Computed values

When the band of the Si-O stretch of OH bonded to Hf and Si (one mode per cell) at the reacting site after the step O-HfCl3* + glycol → O-HfCl2(OCH2CH2OH)* + HCl (earlier: HfCl4 binds at O-H and loses Cl as HCl) on (101) surface of α-cristobalite SiO$_2$ with 4.9 Q³ silanols/nm² (1.6 nm² cell) is calculated with GGA-PBEsol (remark: another conformer than in r2SCAN+rVV10; the product may have lower forms), the average length of the stretching bonds is 1.685 Å.